gaseous Mo(OAc)2 (name: bis(acetato)molybdenum) was studied in PBE0-D3(BJ)//ωB97X-D3(BJ) (remark: not checked against measurements; a ground state's spin is unsure), where its adiabatic electron affinity equals 0.33 eV and its vertical detachment energy of the anion equals 2.37 eV.